Within PBE, tetragonal LuOCl (P4/nmm) is found to have a lowest optical phonon at the zone centre (negative if imaginary) of 53.79 cm⁻¹, a mean electronic relative permittivity of 3.670 and a long-wavelength refractive index (mean over directions) of 1.916.
Within LDA, cubic In₄Sb₃P (P4̄3m) (+1.5% axial strain in the [110] direction) is found to have a lowest optical phonon at the zone centre (negative if imaginary) of 41.42 cm⁻¹.